Computed values

hexagonal CuSc4C2Sb (P-6m2), Ge-for-Sb substitution, 1 in 4 by DFT-PBEsol -> density of states within about 0.4 eV of the Fermi level 0.489 states/eV per atom
tetragonal GaZnCr4S8 (I-4m2), neutral native Zn interstitial, 28-atom cell by DFT-PBEsol -> density of states within about 0.4 eV of the Fermi level 0.285 states/eV per atom, spin polarisation near the Fermi level -33.64 %, net spin moment of the cell 23.01 μB, largest spin moment on one atom 2.782 μB
monoclinic Al4NiSc (P21/m) by HSE12+SOC -> density of states within about 0.4 eV of the Fermi level 0.231 states/eV per atom
VCo3 (Pm-3m), Nb substituting for Co, 1 in 24 by N12 -> density of states within about 0.4 eV of the Fermi level 1.090 states/eV per atom
tetragonal ZnAu3Sc2Mg2 (P-4m2), In-for-Mg substitution, 1 in 8 by DFT-HSE06 -> density of states within about 0.4 eV of the Fermi level 0.390 states/eV per atom
rhombohedral Nb3HfCa4N8 (R-3m), neutral H in an interstitial position, 32-atom cell by r²SCAN+SOC -> density of states within about 0.4 eV of the Fermi level 0.262 states/eV per atom
Ta4Cr2C3 (P3m1), Hf substituting for Ta (site 4 of 4), 1 in 16 by DFT-HSE06 -> density of states within about 0.4 eV of the Fermi level 0.292 states/eV per atom
B11 TiAu (P4/nmm), Pb substituting for Au, 1 in 16 by EV93 (remark: doubtful: the average over energy may be far from the value at the Fermi level itself, and can even change the other way) -> density of states within about 0.4 eV of the Fermi level 0.582 states/eV per atom